{"formula": "amorphous-phase InGaZnO4", "case": "O atom (neighbours Zn at 1.89 Å (which has 4 O), Zn at 1.91 Å (3 O), In at 2.07 Å (5 O); 2.46 Å from the defect) at an O vacancy (charge 0; the missing O was bonded to 1 In, 1 Ga and 1 Zn; nearest metals In at 1.4 Å, Ga at 1.6 Å, Zn at 2.3 Å, Zn at 2.8 Å and Zn at 3.0 Å)", "xc": "r2SCAN with half a core hole", "remark": "such values missed their lab check; a learned potential made the glass", "O K-edge XAS onset shift vs. the same atom in the defect-free structure [eV]": 0.06, "shift in the center of gravity of the O K-edge absorption relative to the same atom without the defect [eV]": -0.42}